Calculated properties

Ru$_2$Al$_3$ (No. 69)
functional: PET-OMat-S (machine-learned potential)
V/N: 13.8 Å³ per atom

Nb$_3$Ru$_4$Al (No. 123)
functional: r2SCAN meta-GGA
V/N: 15.2 Å³ per atom